Calculated properties

formula, case, functional, remark, result
"thermal ALD of Co on Co(0001) from CoCl2, then O2, then NH3", "doses: 10 Pa for 2 s then 100 Pa for 10 s then 100 Pa for 10 s, with 5 s purges", a mean-field microkinetic model on r2SCAN+rVV10//rev-vdW-DF2 (worse than guessing on published processes), "this model missed its lab check; growth may be false or begin too cold, as the functionals may put it too far downhill; self-limited growth, with solid Co3O4 favoured", net number of Co atoms deposited per unit area per cycle at 200 °C 3.1 atoms/nm²
"initially bare Si0.5Ge0.5(100), with buckled dimers (p(2×2)), after adsorbing 3.3 HF per nm²", 1.23 nm² cell, r2SCAN+rVV10, one random arrangement of the alloy, "mean Bader charge before modification of surface Ge bonded to 1 H of the added atoms 0.03 e; mean net atomic charge (Bader) after modification, surface Ge with 1 added H neighbors 0.15 e; mean length of the intact back bonds to Ge, Si before the modification (surface Ge bonded to 1 H of the added atoms) 2.488 Å; mean length of the intact back bonds to Ge, Si after the modification (surface Ge bonded to 1 H of the added atoms) 2.431 Å"
monolayer of SnTe isostructural with SnS, "at +2% strain along the armchair axis with the other axis held, uniform polarization reversal at fixed lattice", HSE06 on r2SCAN+rVV10 geometries, not checked against measurements; not at this method's own saddle, polarization switching barrier 31.81 meV per 4-atom cell
H interstitial in an amorphous In-Zn mixed oxide (In:Zn = 1:3 by moles of metal), mean over sites, HSE06 + transition-state theory with r2SCAN prefactors, a learned potential made the glass; not checked against measurements, "log₁₀ Γ (Γ in s⁻¹), minimum-barrier O-to-O proton hop, charge +1, T = 100 °C 5.7; log₁₀ Γ (Γ in s⁻¹), minimum-barrier O-to-O proton hop, charge +1, T = 250 °C 7.8; log₁₀ Γ (Γ in s⁻¹), minimum-barrier O-to-O proton hop, charge +1, T = 400 °C 9.0"
"methylated amorphous SiO2 as a model for SiOCH, with 2.8 Si–CH3 nm⁻² and 1.4 OH nm⁻²", "reaction OH* + EtOH → OEt* + H2O (EtOH = ethanol), 1.45 nm² cell, gas at 10 Pa", transition-state theory on rev-vdW-DF2//r2SCAN+rVV10, this method missed its lab check on sticking probabilities; one patch of a glass that a learned potential made; the slab may have a lower form; with estimated vibrations, Arrhenius parameter E_a for the rate constant from the adsorbed state at 250 °C 1.13 eV; log10(k/s⁻¹) from the adsorbed state at 250 °C 0.7; log10 of the back-reaction rate constant in s⁻¹ at 250 °C 4.1; decadic logarithm of the reaction probability per incident molecule at 250 °C -9.9
the (20-25)[1-210] symmetric tilt grain boundary in hcp Ru, -, DFT (PBEsol), the same calculation in r2SCAN missed its lab check, grain boundary energy 1.659 J m⁻²
regular Hf-O bond near the interface of monoclinic HfO2(001) on amorphous SiO2, "0.3 Å into the monoclinic HfO2 from interface 1, total charge 0, reaction: Hf-O + HF → Hf-F + H-O", HISS + transition-state theory with a kT/h prefactor, one path at one site in one model; the bonds that change differ from those named; not checked against measurements, "log10(k_forward [s⁻¹]), ZPE included, at 125 °C 10.2; log10(k_forward [s⁻¹]), ZPE included, at 400 °C 11.5; log10(k_rev/s⁻¹) with zero-point energy correction at 125 °C 8.6; log10(k_rev/s⁻¹) with zero-point energy correction at 400 °C 10.6"
gaseous BCl, name: boron monochloride, ωB97M-V//ωB97X-D3(BJ), -, "ΔE_relax (cation, neutral geometry → cation geometry) -0.23 eV"
pristine (0001) facet of α-phase Al2O3, "C atom (in C5H7O2; bonded to H and 2 C) of reacted acetylacetone (enol) (split into C5H7O2 (on Al) and H (on O)), coverage 0.73 per nm²", HSE06 ΔSCF on r2SCAN+rVV10 geometries, other products may be lower, "C 1s BE (vs. E_vac of the adsorbate-free surface, one-point calibration to experiment) 289.84 eV"
Cr_Ga substitutional defect at the 180° DW on (10-10) in wz-GaN, "the zigzag inversion boundary IDB*, charge 0, one defect per 99 Å² of wall", r2SCAN+rVV10, not checked against measurements, E_b to the domain wall (positive if attractive) 0.266 eV; energy difference between the two domains (absolute value) 0.000 eV
clean Si-Co-Si trilayer-terminated CoSi2(111), "N atom (bonded to 2 C and Hf, and to Si of the surface; one of 3 alike) of intact adsorbed Hf(NEtMe)4, coverage 0.91 per nm²", r2SCAN ΔSCF on r2SCAN+rVV10 geometries, "its lab check passed, but had no case like this", "N 1s binding energy (referenced to the Fermi level, calibrated to one measured line) 398.85 eV"
Zn-substituted m-phase Hf0.5Zr0.5O2 (P21/c) with a Zn cation fraction of 6.25% and a compensating O-vacancy fraction of 3.12%, "stress-free, one quasi-random Hf15Zr15Zn2O62 cell", DFT (PBEsol), not checked against measurements, ε_∞ (mean) 5.03
"SiCl4 adsorbed on θ-TaN(0001), with a full layer of NH in the places of the next N", "coverage 1.12 per nm², intact", r2SCAN+rVV10, an idealized termination, nearest nonbonded approach of adsorbate Cl to surface H 2.76 Å; maximum adsorption-induced Si–Cl bond length change 0.001 Å
dissociative ionization of gas-phase C2H3Cl by electron impact to give CH2CCl⁺ + H + 2e⁻, parent molecule: chloroethylene, PBE0-D3(BJ)//ωB97X-D3(BJ), -, thermochemical reaction threshold ΔE(0 K) 12.63 eV
periodic (110) heterostructure of alternating SrTiO3 and LaScO3 perovskite layers, "1 and 1 cation planes in turn, stress-free, space group P21, pseudocubic axes a ≤ b, single domain at 0 K and fixed strain", DFT-LDA, "the same calculation in r2SCAN+rVV10 missed its lab check; the cell is polar, so this may be a frozen ferroelectric's response; omits the quantum motion that keeps real SrTiO3 non-polar", minimum principal static relative permittivity 31.7; intermediate principal static relative permittivity 52.2; ε_static (largest eigenvalue) 58.0
low-density a-InGaZnO4 (ρ = 5.24 g/cm³), "O atom (bonded to 1 In and 2 Ga; 2.78 Å from the defect) at an O vacancy holding two H (charge +2; as one H on metal and a hydroxyl; the missing O was bonded to 2 Ga and 1 Zn; nearest metals Ga at 1.8 Å, Zn at 2.0 Å, Ga at 2.7 Å, Zn at 3.1 Å and Zn at 3.6 Å)", LAK on r2SCAN geometries, such values missed their lab check; a learned potential made the glass, ¹⁷O NMR quadrupolar coupling parameter C_Q 4.65 MHz
gas-phase dissociative electron attachment e⁻ + Me2O → CH2OMe + H⁻, parent molecule: dimethyl ether, ωB97M-V//ωB97X-D3(BJ), not checked against measurements, thermochemical reaction threshold ΔE(0 K) 3.28 eV
amorphous In-Zn mixed oxide with a molar In-to-Zn ratio of 1:1, "O atom (neighbours In at 2.01 Å (which has 5 O), In at 2.12 Å (5 O), In at 2.12 Å (6 O)), defect-free, quenched sample 4, 1 eV broadening, energy scale calibrated to ZnO's measured peak", LAK with a full core hole on r2SCAN geometries, not checked against measurements; a learned potential made the glass, "O K-edge absorption intensity at the top of peak 1 of 3 (as a cross section) 1.05 Mb; σ_peak (O K-edge, 2nd of 3 peaks) 0.63 Mb; O K-edge XANES intensity at the top of peak 3 of 3 (as a cross section) 0.52 Mb"
amorphous hydrogenated silicon carbonitride (a-SiCN:H) containing 39 at.% hydrogen (Si36N22C28H54 model), "reaction Si-N + HBr → Si-Br + H-N of one molecule with one Si-N bond, lowest found in a search over such bonds", PBE0-D3(BJ) on r2SCAN+rVV10 geometries, the same calculation in r2SCAN+rVV10 missed its lab check on reaction energies; the glass is a bond-switching model, energy of the product minus that of the free molecule plus the empty glass -1.72 eV
(100)-oriented NiO with a clean surface, "etch step Cl2(g) → 2 Cl (each on 1 Ni) (Cl2 breaking its Cl-Cl bond), 1.38 nm² cell", rev-vdW-DF2//r2SCAN+rVV10, not checked against measurements; no Hubbard U, reaction energy ΔE_r from the isolated reactants to the product -2.38 eV
"barium-doped HfO2 in the polar Pca2_1 phase, Ba on 3.12% of cation sites with compensating V_O on 1.56% of O sites", "(111) film at +1% biaxial strain, one quasi-random Hf31BaO63 cell, uniform polarization reversal with the polar and spacer layers swapping roles", DFT (PBEsol), the same calculation in r2SCAN+rVV10 missed its lab check; real films switch at far lower fields, "intrinsic coercive field for forward switching, from the steepest slope of the energy path 13.7 MV/cm; intrinsic coercive field from max. dE/dP along the path, backward switching 12.2 MV/cm"
unimolecular gas-phase decomposition of Ir(NO) to Ir + NO, -, B2GP-PLYP-D3(BJ)//ωB97X-D3(BJ), "not checked against measurements; includes a large, rough spin-orbit shift", bond dissociation energy at 0 K 3.40 eV
dissociation of adsorbed SiFI2 into SiI2* and F* on Si-terminated t-MoSi2(112) (tetragonal), -, optB88-vdW//rev-vdW-DF2, not checked against measurements; a pose with a barely broken bond is lower, "energy change of the surface reaction, each species adsorbed on its own -0.32 eV"
gas-phase reaction InMe2I → InMe2 + I, -, ωB97M(2)//PBE0-D3(BJ), not checked against measurements, bond-breaking enthalpy at 298 K 311.8 kJ/mol